Computed values

[PW91] tetragonal PTO [P4mm, no. 99]: calculated smallest direct gap = 2.865 eV
[PBE] SnPbSeTe [P4/mmm, no. 123], -2% biaxial strain in the (001) plane: energy relative to the unstrained cell = 10.21 meV/atom, mean in-plane stress, positive in tension = -2.675 GPa
[optB86b-vdW] Sr2BiNbO6 [P4/mmm]: density of states within about 0.2 eV of the Fermi level = 0.131 states/eV per atom
[HSE06] ordered GeS0.5Se0.5, nanosheet, +4% uniaxial strain along a shortest lattice vector: electron affinity = 3.40 eV